First-principles data

At the PBEsol on r2SCAN geometries level, an Li atom occupying an Ru site in amorphous Ru80P20 (averaged over the different sites) (remark: the same calculation in r2SCAN missed its lab check; a learned potential made the glass; only 2 sites gave a value; sites were chosen for an easy hop of the host's atom) shows a vacancy-hop activation energy relative to Ru self-diffusion (migration barrier difference minus binding energy) of -0.98 eV.

At the RPBE on r2SCAN geometries level, an V atom occupying an Ru site in amorphous Ru50Ti50 (averaged over the different sites) (remark: the same calculation in r2SCAN missed its lab check; a learned potential made the glass; sites were chosen for an easy hop of the host's atom) shows a vacancy-hop activation energy relative to Ru self-diffusion (migration barrier difference minus binding energy) of 0.07 eV.

According to PBEsol on r2SCAN geometries, an V atom occupying an Ru site in amorphous Ru70Ta30 (averaged over the different sites) (remark: the same calculation in r2SCAN missed its lab check; a learned potential made the glass; sites were chosen for an easy hop of the host's atom) has a vacancy-hop activation energy relative to Ru self-diffusion (migration barrier difference minus binding energy) of -0.25 eV.

At the PBEsol on r2SCAN geometries level, Si on Ru's site in amorphous Ru50Zr50 (mean over sites) (remark: the same calculation in r2SCAN missed its lab check; a learned potential made the glass; sites were chosen for an easy hop of the host's atom) shows a vacancy-hop activation energy relative to Ru self-diffusion (migration barrier difference minus binding energy) of 0.44 eV.